Calculated properties

compound	space group	functional	remark	result
Ca$_{2}$LaYTe$_{4}$	#10	r²SCAN+rVV10	-	C44 44.5 GPa; C55 44.2 GPa; C66 31.3 GPa; C15 -19.0 GPa; C25 19.3 GPa; C35 0.1 GPa
ordered Mg$_{0.5}$Zn$_{4.5}$Ag	#166	r2SCAN	-	C11 160 GPa; C12 57.3 GPa; C13 53.5 GPa; C33 172 GPa; C44 48.7 GPa; C14 3.6 GPa
Sc$_{3}$PdPt$_{2}$In$_{3}$	#189	r2SCAN	-	C11 188 GPa; C12 100 GPa; C13 97.3 GPa; C33 119 GPa; C44 55.8 GPa
Y3Ni4Sn2Si2	Immm	r2SCAN	-	C44 38.7 GPa; C55 73.2 GPa; C66 65.3 GPa
ScMn6AlGe5	P-6m2	r2SCAN	-	C11 197 GPa; C12 35.1 GPa; C13 49.4 GPa; C33 262 GPa; C44 80.3 GPa
C$_{30}$H$_{28}$Co$_{2}$N$_{6}$O$_{10}$	#2	r²SCAN+rVV10	-	C11 34.2 GPa; C12 22.2 GPa; C13 15.5 GPa; C22 99.2 GPa; C23 11.7 GPa; C33 29.8 GPa
Ru$_{4}$CuAl$_{5}$	#123	r2SCAN	-	C11 311 GPa; C12 152 GPa; C13 130 GPa; C33 332 GPa; C44 120 GPa; C66 136 GPa
Mg$_{2}$FePtO$_{6}$	#146	r²SCAN+U	-	C15 3.7 GPa
ScAm6O12	R-3	r2SCAN	-	C15 4.8 GPa
Ba$_{2}$ZnAl$_{2}$	#71	r2SCAN	elastically unstable	C44 13.6 GPa; C55 -0.6 GPa; C66 27.0 GPa
Ca$_{4}$InO$_{5}$	#87	r2SCAN	-	C16 -0.3 GPa
Sr$_{2}$GdO$_{4}$	#55	r2SCAN	-	C44 47.0 GPa; C55 35.2 GPa; C66 45.3 GPa
Pd2CuAl	I4/mmm	r2SCAN	-	C11 249 GPa; C12 132 GPa; C13 158 GPa; C33 205 GPa; C44 98.5 GPa; C66 82.0 GPa
BaAu$_{3}$Si$_{2}$	#12	r2SCAN	-	C46 -20.4 GPa
EuCd$_{2}$	#74	r2SCAN	-	C44 9.8 GPa; C55 19.7 GPa; C66 6.9 GPa
PTeS3	P21/c	r²SCAN+rVV10	-	C46 -9.6 GPa
KCu$_{4}$AsS$_{4}$	#4	r2SCAN	-	C46 6.3 GPa
PrCoSb$_{2}$	#129	r2SCAN	-	C11 137 GPa; C12 49.2 GPa; C13 44.4 GPa; C33 111 GPa; C44 37.7 GPa; C66 45.7 GPa
Ga$_{3}$Bi	#221	r2SCAN	elastically unstable	C11 44.2 GPa; C12 48.5 GPa; C44 5.3 GPa
C$_{18}$H$_{12}$CuN$_{6}$S$_{4}$	#2	r²SCAN+rVV10	-	C45 -3.0 GPa; C46 -2.9 GPa; C56 0.8 GPa
AgCo5S8	F-43m	r2SCAN	-	C11 166 GPa; C12 82.6 GPa; C44 45.2 GPa
BaGa$_{2}$(P$_{2}$O$_{7}$)$_{2}$	#2	r2SCAN	-	C45 -0.2 GPa; C46 -1.0 GPa; C56 -2.3 GPa
SrPt2CuGa	I-4m2	r2SCAN	-	C11 138 GPa; C12 72.2 GPa; C13 102 GPa; C33 159 GPa; C44 31.1 GPa; C66 21.6 GPa
Sc3RuB7	Cmcm	r2SCAN	-	C44 203 GPa; C55 199 GPa; C66 192 GPa
Sc$_{3}$NiRh	#11	r2SCAN	-	C46 2.9 GPa
C4H8CdCl2N8	P21/c	r²SCAN+rVV10	-	C46 -4.9 GPa
Ba2Au4Zn3Ge	P-4m2	r2SCAN	-	C11 108 GPa; C12 37.9 GPa; C13 57.8 GPa; C33 95.6 GPa; C44 23.4 GPa; C66 8.4 GPa
ordered ZnSe$_{0.5}$S$_{0.5}$	#160	r2SCAN	-	C11 123 GPa; C12 48.8 GPa; C13 41.0 GPa; C33 133 GPa; C44 28.3 GPa; C14 -11.9 GPa
MnAu$_{2}$Zn$_{8}$	#71	r2SCAN	-	C44 61.8 GPa; C55 60.9 GPa; C66 4.6 GPa
RbGaCr$_{2}$O$_{8}$	#12	r2SCAN	-	C44 19.8 GPa; C55 13.4 GPa; C66 23.7 GPa; C15 -10.0 GPa; C25 -2.1 GPa; C35 -3.5 GPa
In	#194	r2SCAN	-	C11 49.6 GPa; C12 42.9 GPa; C13 35.6 GPa; C33 50.2 GPa; C44 2.8 GPa
CuRhSiS$_{4}$	#74	r2SCAN	-	C11 204 GPa; C12 60.5 GPa; C13 76.9 GPa; C22 199 GPa; C23 87.1 GPa; C33 184 GPa